Q: What does HSE06 give for neutral antisite Pd on the Zn sublattice (Pd_Zn) in La₅Pd₅Zn₂ (C2/m, monoclinic) (36-atom simulation cell)?
A: The D(E) averaged from about 0.4 eV below to about 0.4 eV above EF is 0.523 states/eV per atom.

Q: What does N12 give for Cd substituting for Ag (next to 6 Ag and 6 Pd) in Pd4Ag5 (I4/mmm) (1 in 15) (remark: doubtful)?
A: The D(E) averaged from about 0.4 eV below to about 0.4 eV above EF is 0.456 states/eV per atom.